Rh(acac)(CO)2 adsorbed on Rh(111) precovered with 5.1 H per nm², 1.57 nm² cell, acac: acetylacetonate
functional: rev-vdW-DF2
shortest Rh-Rh bond length at the adsorbate/surface interface: 2.53 angstrom
nearest surface Rh distance from adsorbate C: 1.94 angstrom
max. C-C bond length (adsorbate): 1.50 angstrom
maximum Rh–O bond distance in the adsorbate: 2.13 angstrom
maximum C–O bond distance in the adsorbate: 1.27 angstrom
maximum Rh–C bond distance in the adsorbate: 2.04 angstrom